formula & symmetry & case & functional & remark & result \\
\hline
beta-Ga2O3 & - & complex formed by the H interstitial and Li at the Ga position (H_i–Li_Ga) & r²SCAN & the host may rearrange around Li_Ga–H_i(+2) & pair binding energy (Li_Ga^{+} + H_i^{+} -> (Li_Ga–H_i)^{2+}, positive = bound) 0.13 eV \\
HfO2 & Pca21 & F on O's site next to interstitial H & r²SCAN & - & pair binding energy (F_O^{+} + H_i^{+} -> (F_O–H_i)^{2+}, positive = bound) -0.10 eV; pair binding energy (F_O^{+} + H_i^{-} -> (F_O–H_i)^{0}, positive = bound) 0.39 eV; pair binding energy (F_O^{-} + H_i^{-} -> (F_O–H_i)^{2-}, positive = bound) 0.74 eV \\
monoclinic ZrO2 & P21/c, #14 & complex formed by Mg at the Zr position and Ca at the Zr position (Mg_Zr–Ca_Zr) & PBE0 & the host may rearrange around Ca_Zr–Mg_Zr(-2) & pair binding energy (Ca_Zr^{2-} + Mg_Zr^{0} -> (Ca_Zr–Mg_Zr)^{2-}, positive = bound) 0.77 eV \\
HfZrO4 & Pc & Ta on Hf's site next to a vacancy of Hf, an ordered alloy & PBE0 & the host may rearrange around Ta_Hf–v_Hf(0); the host may rearrange around v_Hf(-1); v_Hf can rearrange into a lower defect & pair binding energy (Ta_Hf^{+} + V_Hf^{-} -> (Ta_Hf–V_Hf)^{0}, positive = bound) 0.42 eV \\
4H-SiC & P63mc & Cl on C's site next to Ga on Si's site & HSE06 & - & pair binding energy (Cl_C^{3+} + Ga_Si^{-} -> (Cl_C–Ga_Si)^{2+}, positive = bound) 2.09 eV; pair binding energy (Cl_C^{2+} + Ga_Si^{-} -> (Cl_C–Ga_Si)^{+}, positive = bound) 1.69 eV; pair binding energy (Cl_C^{+} + Ga_Si^{-} -> (Cl_C–Ga_Si)^{0}, positive = bound) 1.37 eV; pair binding energy (Cl_C^{0} + Ga_Si^{-} -> (Cl_C–Ga_Si)^{-}, positive = bound) 0.89 eV; pair binding energy (Cl_C^{-} + Ga_Si^{-} -> (Cl_C–Ga_Si)^{2-}, positive = bound) 0.60 eV \\
alpha-quartz SiO2 & P3221, #154 & complex formed by the F interstitial and Al at the Si position (F_i–Al_Si) & PBE0 & Al_Si–F_i can rearrange into a lower defect; F_i can rearrange into a lower defect & pair binding energy (Al_Si^{-} + F_i^{0} -> (Al_Si–F_i)^{-}, positive = bound) 0.45 eV; pair binding energy (Al_Si^{-} + F_i^{-} -> (Al_Si–F_i)^{2-}, positive = bound) -1.04 eV \\
GaN & - & complex formed by Mg at the Ga position and Fe at the Ga position (Mg_Ga–Fe_Ga) & HSE06 & - & pair binding energy (Fe_Ga^{0} + Mg_Ga^{0} -> (Fe_Ga–Mg_Ga)^{0}, positive = bound) 0.47 eV; pair binding energy (Fe_Ga^{0} + Mg_Ga^{-} -> (Fe_Ga–Mg_Ga)^{-}, positive = bound) 0.04 eV \\
α-Al2O3 & - & complex formed by Zn at the Al position and Mg at the Al position (Zn_Al–Mg_Al) & HSE06 & - & pair binding energy (Mg_Al^{0} + Zn_Al^{+} -> (Mg_Al–Zn_Al)^{+}, positive = bound) 0.25 eV; pair binding energy (Mg_Al^{0} + Zn_Al^{0} -> (Mg_Al–Zn_Al)^{0}, positive = bound) 0.42 eV; pair binding energy (Mg_Al^{-} + Zn_Al^{0} -> (Mg_Al–Zn_Al)^{-}, positive = bound) 0.17 eV; pair binding energy (Mg_Al^{-} + Zn_Al^{-} -> (Mg_Al–Zn_Al)^{2-}, positive = bound) -0.46 eV \\
A-type La2O3 & - & complex formed by Si at the La position and Hf at the La position (Si_La–Hf_La) & r²SCAN & the host may rearrange around Hf_La–Si_La(0) & pair binding energy (Hf_La^{+} + Si_La^{-} -> (Hf_La–Si_La)^{0}, positive = bound) 0.90 eV \\
diamond cubic Si & Fd-3m & Au on Si's site next to interstitial O & r²SCAN & - & pair binding energy (Au_Si^{+} + O_i^{0} -> (Au_Si–O_i)^{+}, positive = bound) 0.55 eV; pair binding energy (Au_Si^{0} + O_i^{0} -> (Au_Si–O_i)^{0}, positive = bound) 0.49 eV; pair binding energy (Au_Si^{-} + O_i^{0} -> (Au_Si–O_i)^{-}, positive = bound) 0.47 eV \\
alpha-quartz GeO2 & P3121, #152 & complex formed by the H interstitial and Hf at the Ge position (H_i–Hf_Ge) & HSE06 & the host may rearrange around Hf_Ge–H_i(-1); the host may rearrange around H_i(-1) & pair binding energy (Hf_Ge^{0} + H_i^{-} -> (Hf_Ge–H_i)^{-}, positive = bound) 0.60 eV \\
monoclinic InGaZnO4 & P2/m, #10 & complex formed by the H interstitial and F at the O position (H_i–F_O), alloy with ordered site occupancy & HSE06 & - & pair binding energy (F_O^{+} + H_i^{+} -> (F_O–H_i)^{2+}, positive = bound) -0.09 eV \\
AlAs & - & complex formed by O at the As position and O at the As position (O_As–O_As) & r²SCAN & - & pair binding energy (O_As^{+} + O_As^{+} -> (O_As–O_As)^{2+}, positive = bound) 0.05 eV \\
C-type Sc2O3 & - & complex formed by the O vacancy and Mg at the Sc position (V_O–Mg_Sc) & r²SCAN & - & pair binding energy (Mg_Sc^{-} + V_O^{2+} -> (Mg_Sc–V_O)^{+}, positive = bound) 0.95 eV; pair binding energy (Mg_Sc^{-} + V_O^{+} -> (Mg_Sc–V_O)^{0}, positive = bound) 0.48 eV; pair binding energy (Mg_Sc^{-} + V_O^{0} -> (Mg_Sc–V_O)^{-}, positive = bound) 0.06 eV \\
tetragonal HfSiO4 & I41/amd, #141 & complex formed by the O vacancy and the O vacancy (V_O–V_O) & HSE06 & - & pair binding energy (EF at the VBM, positive = bound) 0.92 eV; pair binding energy (EF at midgap, positive = bound) 0.64 eV; pair binding energy (neutral pair from neutral constituents, positive = bound) 0.18 eV \\